{"formula": "Ge4 Nb1 Ni2 Zr1", "sg": "P4mm", "xc": "r2SCAN", "reflectivity (450 nm) [%]": 54, "reflectivity (550 nm) [%]": 52, "reflectivity (633 nm) [%]": 56, "reflectivity (650 nm) [%]": 56}
{"formula": "SrAg2Ga2", "sg": "P4/nmm", "xc": "r2SCAN", "reflectivity (450 nm) [%]": 68, "reflectivity (550 nm) [%]": 75, "reflectivity (633 nm) [%]": 76, "reflectivity (650 nm) [%]": 76}
{"formula": "In1 Ir2 Rh1 Sn2 Y3", "sg": "Amm2", "xc": "r2SCAN", "reflectivity (450 nm) [%]": 49, "reflectivity (550 nm) [%]": 47, "reflectivity (633 nm) [%]": 42, "reflectivity (650 nm) [%]": 41}
{"formula": "LaRuSn2", "sg": "Cmcm", "xc": "r2SCAN", "reflectivity (450 nm) [%]": 38, "reflectivity (550 nm) [%]": 40, "reflectivity (633 nm) [%]": 45, "reflectivity (650 nm) [%]": 46}
{"formula": "C1 Zn1", "sg": "P6₃/mmc", "xc": "r²SCAN+rVV10", "reflectivity (450 nm) [%]": 40, "reflectivity (550 nm) [%]": 20, "reflectivity (633 nm) [%]": 48, "reflectivity (650 nm) [%]": 50}
{"formula": "Ca1 Sr1 Te4 Y2", "sg": "P2/m", "xc": "r²SCAN+rVV10", "reflectivity (450 nm) [%]": 20, "reflectivity (550 nm) [%]": 12, "reflectivity (633 nm) [%]": 10, "reflectivity (650 nm) [%]": 10}
{"formula": "Ga9 Lu3 Pd2", "sg": "Immm", "xc": "r2SCAN", "reflectivity (450 nm) [%]": 59, "reflectivity (550 nm) [%]": 62, "reflectivity (633 nm) [%]": 63, "reflectivity (650 nm) [%]": 63}
{"formula": "Mg2 Pr1", "sg": "Fd-3m", "xc": "r2SCAN", "reflectivity (450 nm) [%]": 55, "reflectivity (550 nm) [%]": 52, "reflectivity (633 nm) [%]": 56, "reflectivity (650 nm) [%]": 59}
{"formula": "In1 Ru6 Zr5", "sg": "Immm", "xc": "r2SCAN", "reflectivity (450 nm) [%]": 51, "reflectivity (550 nm) [%]": 49, "reflectivity (633 nm) [%]": 51, "reflectivity (650 nm) [%]": 51}
{"formula": "alpha-cerium metal", "xc": "r2SCAN", "reflectivity (450 nm) [%]": 72, "reflectivity (550 nm) [%]": 75, "reflectivity (633 nm) [%]": 71, "reflectivity (650 nm) [%]": 72}
{"formula": "Au8Zn3Ga2", "sg": "Cmmm", "xc": "r2SCAN", "reflectivity (450 nm) [%]": 71, "reflectivity (550 nm) [%]": 81, "reflectivity (633 nm) [%]": 88, "reflectivity (650 nm) [%]": 88}
{"formula": "Co1 Se3 Sn1", "sg": "P2₁/m", "xc": "r²SCAN+rVV10", "reflectivity (450 nm) [%]": 42, "reflectivity (550 nm) [%]": 49, "reflectivity (633 nm) [%]": 48, "reflectivity (650 nm) [%]": 48}
{"formula": "Ca1 Pd6 Y1", "sg": "P-6m2", "xc": "r2SCAN", "reflectivity (450 nm) [%]": 49, "reflectivity (550 nm) [%]": 45, "reflectivity (633 nm) [%]": 44, "reflectivity (650 nm) [%]": 44}
{"formula": "In4Sn2Bi", "sg": "R-3m", "xc": "r2SCAN", "reflectivity (450 nm) [%]": 85, "reflectivity (550 nm) [%]": 85, "reflectivity (633 nm) [%]": 85, "reflectivity (650 nm) [%]": 86}
{"formula": "Ag3 Mg2 Zn2", "sg": "C2/m", "xc": "r2SCAN", "reflectivity (450 nm) [%]": 72, "reflectivity (550 nm) [%]": 67, "reflectivity (633 nm) [%]": 65, "reflectivity (650 nm) [%]": 65}
{"formula": "Ac1 H9 Re1", "sg": "P6₃/mmc", "xc": "r2SCAN", "reflectivity (450 nm) [%]": 14, "reflectivity (550 nm) [%]": 25, "reflectivity (633 nm) [%]": 19, "reflectivity (650 nm) [%]": 19}